DFT results

SrZn2As2, (100)-cut slab, roughly 8 angstroms thick, using the ordered phase's crystallographic axes, outermost arsenic atoms replaced by phosphorus
functional: DFT-LDA
calculated E_gap: 0.23 eV